First-principles data

anatase TiO2 with 1 Sr for Ti and 1 O vacancy in 8 formula units, lowest arrangement found, stress-free, space group P1, the ideal anatase cell's axes a ≤ b
functional: LDA
remark: the same calculation in r2SCAN+rVV10 missed its lab check; the anatase cell is probably only metastable; the anatase cell may be better seen as another phase, as it has trigonal-prismatic sites; the anatase cell is partly reconstructed
soft-mode dielectric strength normalised to the sum over all polar phonons (E ∥ b): 0.14